First-principles data

1. orthorhombic CuLiN (Pmn2$_1$, No. 31): DFT (LDA) density of states within about 0.2 eV of the Fermi energy 0.460 states/eV per atom
2. rhombohedral Zn$_6$CdSe$_7$ (R3m, No. 160): r²SCAN+D3(BJ) hole effective mass (harmonic mean over directions) 0.446 m_e
3. cubic CaSiO$_3$ perovskite (Pm-3m, No. 221), -2.25% biaxial strain in the (001) plane: hybrid DFT (HSE06) (remark: doubtful) hole effective mass (harmonic mean over directions) 0.868 m_e
4. tetragonal Co$_2$YGe$_2$ (I4/mmm, No. 139): DFT (PBEsol) ΔE$_f$ -0.66 eV atom⁻¹
5. monoclinic C$_3$H$_9$ClSi (P2$_1$/m, No. 11), at 1.5 GPa: r²SCAN+rVV10 (remark: doubtful) CBM effective mass 1.03 m_e
6. tetragonal Ga$_4$AuPt$_3$Sr$_2$ (P-4m2, No. 115): SevenNet-l3i5 (machine-learned potential) V/N 20.8 A^3/atom
7. trigonal LuYN$_2$ (P-3m1, No. 164), +2.4% biaxial strain in the (0001) plane, other dimensions held: DFT (PBEsol) strain energy E$_s$ 20.29 meV atom⁻¹, mean biaxial stress (tension positive) 9.638 GPa
8. hexagonal FeMnGe (P6$_3$/mmc, No. 194): WC density of states within about 0.2 eV of the Fermi energy 0.728 states/eV per atom, spin polarization around the Fermi energy 0.21 %, maximum atom-resolved spin moment 2.180 Bohr magnetons
9. tetragonal IrTa$_2$ (I4/mmm, No. 139): DFT (r2SCAN) lattice parameter along the a axis 2.889 Å, cell parameter along the c axis 12.11 Å, crystal density 18.21 g cm⁻³, mean nearest-neighbor separation 2.786 Å, shortest center-to-vertex distance in the Ir coordination polyhedron 2.786 Å, maximum distance from Ir to its first-shell neighbors 2.889 Å
10. rhombohedral AgCl$_3$ (R-3m, No. 166): PBEsol0 calculated band-gap energy 2.73 eV
11. Ca4AgAu2Bi (R-3m): DFT (PBEsol) ΔE$_f$ -0.67 eV atom⁻¹
12. TaW5Mo4 (P4/mmm), +3% biaxial strain in the (001) plane, other dimensions held: r²SCAN-L optical reflectivity at a wavelength of 589 nm 57.12 %, n(589 nm) 3.822, extinction coefficient at 589 nm 3.522, n(193 nm) 0.909, extinction coefficient at 193 nm 2.885
13. NbW3Se7Te (P3m1): DFT (r2SCAN) (remark: doubtful: it includes the strain energy of another functional's geometry) ΔE$_f$ -0.63 eV atom⁻¹
14. hexagonal In$_3$AgIr$_2$Y$_3$ (P-62m, No. 189), at 2 GPa: DFT (PBEsol) V/N 20.7 A^3/atom
15. orthorhombic CrSCl (Pmmn, No. 59), +0.5% biaxial strain in the (001) plane: hybrid DFT (HSE06) total magnetic moment per atom 1.00 μ_B/atom
16. orthorhombic AuCs$_3$Ge$_4$ (Pmmn, No. 59), -1.5% uniaxial strain along [010]: DFT (r2SCAN) maximum distance from Ge to its first-shell neighbors 2.739 Å, average transverse strain 0.317 %
17. rhombohedral Cd$_7$S$_5$SeTe (R3m, No. 160): DFT (r2SCAN) lattice parameter along the a axis 3.937 Å, cell parameter along the c axis 68.12 Å, crystal density 6.284 g cm⁻³, mean nearest-neighbor separation 2.764 Å, shortest center-to-vertex distance in the Cd coordination polyhedron 2.730 Å, maximum distance from Cd to its first-shell neighbors 2.996 Å
18. CsRbAg6Te4 (C2/m), -1.6% uniaxial strain along [001]: hybrid DFT (HSE06) lattice parameter along the a axis 18.14 Å, unit-cell parameter b 6.189 Å, cell parameter along the c axis 10.49 Å, crystal density 4.793 g cm⁻³, mean nearest-neighbor separation 2.872 Å, shortest center-to-vertex distance in the Ag coordination polyhedron 2.668 Å
19. trigonal In$_4$Ga$_2$As$_3$Sb$_3$ (P3m1, No. 156): PET-OMAD-S+D3(BJ) (machine-learned potential) arithmetic mean of the Voigt and Reuss shear moduli 20.98 GPa, polycrystalline Young's modulus (Hill) 55.34 GPa, elastic stiffness c11 78.19 GPa, elastic stiffness c12 34.49 GPa, elastic stiffness c13 33.75 GPa, elastic stiffness c33 100.0 GPa
20. tetragonal Al$_2$Au$_2$Sr (P4/nmm, No. 129): WC density of states within about 0.2 eV of the Fermi energy 0.439 states/eV per atom
21. orthorhombic PtNiCo$_2$La$_2$ (Pmma, No. 51), Pmma order with 0% unlike pairs: DFT (PBEsol) total magnetic moment per atom 0.13 μ_B/atom
22. Cd4SnSe2Te3 (R3m): DFT (r2SCAN) V/N 26.7 A^3/atom
23. rhombohedral Zn$_2$CdMgO$_4$ (R3m, No. 160): mBJ CBM effective mass 0.41 m_e
24. rhombohedral SnAlV$_6$ (R-3, No. 148): DFT (r2SCAN) density of states within about 0.4 eV of the Fermi energy 1.365 states/eV per atom